Q: What does GGA-PBEsol give for random substitution of ruthenium by magnesium in Ru (space group P6_3/mmc) (12.0 per 100 lattice sites)?
A: The RMS atomic displacement from lattice sites is 0.06 Å and the max. principal strain vs. ideal crystal of equal volume, any cell, ±2 % points is 0.7 %.

Q: What does HSE give for a near-interface V_O–H defect in the o-Hf0.5Zr0.5O2(100)/a-SiO2 stack (1.8 Å into the orthorhombic Hf0.5Zr0.5O2 from interface 2) (remark: one site in one model)?
A: The total spin magnetisation in charge state 0 is 1 Bohr magnetons, the shortest bond length of the H atom, to Zr, charge state 0 is 2.002 Å, the IAO charge on the hydrogen atom (q = 0) is -0.31 e and the Hirshfeld spin population of the most spin-polarized atom, Zr, charge state 0 is 0.56 Bohr magnetons.

Task: estimate the r²SCAN result for Hf_In-O_i in InGaZnO4 (space group P2/m) (with its cations ordered, on the In site with 6 O neighbours at a mean 2.19 Å, net spin 1 μB at charge 0 and 0 μB at charge -1) (remark: one charge is never the lowest (negative U)).
Answer: mass-weighted structural difference ΔQ = (Σ mi ΔR_i²)^½ between charge states 0 and -1 3.41 amu^½ Å and largest shift in atomic position between the relaxed 0 and -1 charge states 0.23 Å

Q: What does r²SCAN ΔSCF on r²SCAN+rVV10 geometries give for an F atom (in F5W; bonded to W; one of 2 alike) of the adsorbed product of the step WF6 → WF5* + F* on bare MgO(100) (coverage 0.71 per nm²) (remark: not checked against measurements; the product may have lower forms)?
A: The F 1s core-electron binding energy shift (ΔCEBE) relative to F bound to W in an isolated WF6 molecule is -4.48 eV, the initial-state contribution to the F 1s core-level shift relative to F bonded to W in gas-phase WF6 is -3.50 eV and the screening contribution to the F 1s binding energy shift with respect to F bound to W in gaseous WF6 is -0.98 eV.

Q: What does transition-state theory on RPBE//r²SCAN+rVV10 give for the ligand transfer F* + AlCl2(CH3) → Cl* + AlFCl(CH3), which hands Cl to a top Hf atom (originally bonded to 6 F) on HfF4 (100) (1.52 nm² cell) (remark: r2SCAN+rVV10 missed its lab check on barriers; the products lie above the transition state; this method's largest rise lies between other states)?
A: The log10 of the barrier-crossing rate constant in s⁻¹ from the initial state, 150 °C is 9.4, the log10 of the barrier-crossing rate constant in s⁻¹ from the initial state, 250 °C is 9.9 and the log10 of the barrier-crossing rate constant in s⁻¹ from the initial state, 350 °C is 10.2.

Q: What does r²SCAN+rVV10 give for the band of the bend of OH bonded to Hf and Si (mixed with the Si-O stretch of OH bonded to Si; bend of OH bonded to Si; 2 modes per cell) at the reacting site before the step Hf-O-H* + Ti(OMe)4 → Hf-O-Ti(OMe)3* + MeOH (earlier: HfCl4 binds at O-H and loses Cl as HCl, then H2O replaces the grafted group's Cl with OH, releasing HCl (three times)) on α-cristobalite SiO2(101) surface with 4.9 single silanol groups per nm² (1.6 nm² cell) (remark: such values missed their lab check in r2SCAN+rVV10)?
A: The harmonic wavenumber of the lowest mode in the band is 996 cm^-1, the harmonic frequency ω of the band's highest-frequency mode is 1015 cm^-1, the harmonic wavenumber for polarization perpendicular to the surface is 996 cm^-1 and the harmonic IR band position for light polarized parallel to the surface is 1005 cm^-1.

Q: What does RPBE give for Sn_3 cluster on the clean RuO2(110) surface (unreacted with the surface) (remark: the same calculation in r2SCAN+rVV10 missed its lab check; the slab's magnetism may be an artefact)?
A: The heaped or upright form energy, taken relative to the flat-lying form is 1.33 eV.

Q: What does dielectric-dependent r²SCAN hybrid on r²SCAN geometries give for P on Si's site at the Si core of the Lomer edge dislocation in SiC (space group F-43m) (Burgers vector 1/2⟨110⟩, line along ⟨110⟩, glide plane (001), core structure: 5/7 ring, one defect per 12.3 Å of line) (remark: the same calculation in r2SCAN missed its lab check in Si; the crystal between the cell's cores is strongly sheared)?
A: The segregation energy to the dislocation for charge state +1, sign chosen so that positive means attraction is 0.85 eV.

Q: What does HSE06 on r²SCAN+rVV10 geometries give for layered hexagonal (held flat) AlN with Ga on 4.17% of the cation sites and La on 4.17% of the cation sites (stress-free, one quasi-random Al44Ga2La2N48 cell) (remark: this method missed its lab check)?
A: The calculated VBM–CBM gap (counting any defect levels) is 3.91 eV.

Task: estimate the transition-state theory on PBEsol with r²SCAN+rVV10's prefactor result for a single Os adatom at an A-type step on Os(0001) (remark: the same calculation in r2SCAN+rVV10 missed its lab check on barriers; the prefactor is assumed, and may be tenfold off).
Answer: exchange-mediated step-descent rate per path, 25 °C 9.9e-06 s⁻¹

Q: What does r²SCAN ΔSCF on r²SCAN+rVV10 geometries give for a surface Si atom (bonded to 3 N, and to N of the adsorbate; 0.2 Å below the adsorbate-free surface's top heavy atom) beside reacted SiH2(NEt2)2 (split into C8H21N2Si (on N and Si) and H (on Si)) on bare β-Si3N4(0001) (coverage 0.67 per nm²) (remark: its lab check passed, but had no case like this; the surface is metastable, as it has a lower form; other products may be lower)?
A: The BE(Si 2p3/2) relative to E_vac of the surface prior to adsorption (single-line experimental calibration) is 107.09 eV, the Si 2p3/2 binding energy shift relative to the substrate peak is 0.28 eV, the Si 2p3/2 core-level shift excluding final-state screening, relative to the same line of the substrate is 0.35 eV and the final-state term of ΔEB(Si 2p3/2) relative to the substrate peak is -0.07 eV.

Q: What does rev-vdW-DF2 on r²SCAN+rVV10 geometries give for the reaction Si-O + H2 → Si-H + H-O of one molecule with one Si-O bond in ZrSiO4 in the amorphous state (at one 1.65 Å bond picked as typical, with the attacked Si bonded to 4 O, and the leaving O to 1 Si and 2 Zr at angles of 98° and 139° to the bond) (remark: barely checked against measurements; a learned potential made the glass; probably about 0.2 eV too low, to judge by coupled cluster on molecules; the search is unsure in glasses with a metal; the attacked bond doesn't fully break)?
A: The E(TS) − E(free molecule) − E(empty glass) is 2.42 eV.

Task: estimate the r²SCAN result for AlSb (F-43m) with C on 1.56% of the Sb sites (2.7×10²⁰ cm⁻³) (periodic array of neutral dopants, at the undoped r2SCAN+rVV10 lattice, site symmetry -43m) (remark: not checked against measurements).
Answer: average first-shell distance around carbon 2.046 Å, off-centre displacement of carbon 0.00 Å and average first-nearest-neighbor (1NN) distance at the host site prior to substitution 2.667 Å

Task: estimate the TASK on r²SCAN geometries result for 4H-SiC (space group P6₃mc) in which Cd replaces 6.25% of the C atoms (3.0×10²¹ cm⁻³) (periodic array of neutral dopants, site beside 4 Si (hexagonal), at the undoped r2SCAN lattice, site symmetry 3m, no spin-orbit coupling) (remark: not checked against measurements; the structure may be peculiar to so small a cell; another form is close in energy, and other methods may prefer it).
Answer: calculated centre of gravity of the lowest impurity band in the gap above the valence-band edge 0.81 eV, calculated low-energy edge of the first impurity band in the forbidden gap, referenced to the valence band edge 0.36 eV, calculated top of the lowest impurity-state band in the gap above the valence band maximum 1.10 eV, fractional occupation of the lowest impurity band within the gap 100 %, Cd-projected weight of the lowest gap impurity band 20 % and localization on the atoms neighbouring Cd of the lowest in-gap impurity band 30 %

Q: What does GGA-PBEsol give for Sb/Si(100)-p(2×2) (single adatom, clean surface with buckled dimers) (unreacted with the surface) (remark: the same calculation in r2SCAN+rVV10 missed its lab check; the intact adatom is only metastable)?
A: The adatom binding energy Eb, free-atom reference (positive = bound) is 3.28 eV.

Q: What does PBEsol on HSE06 geometries give for the point defect Fe_La in A-type La2O3 (charge +3, spin 2, about C1 symmetry, nucleus: O with 1 Fe at 1.73 Å and 3 La at 2.65 to 2.79 Å, 1.73 Å from the atom with the most spin) (remark: this charge is never the stable one; a lower, rearranged state exists; not a gapped ground state in this method; the sign means little, as η is near 1)?
A: The nuclear quadrupole coupling constant of ¹⁷O is -1.86 MHz.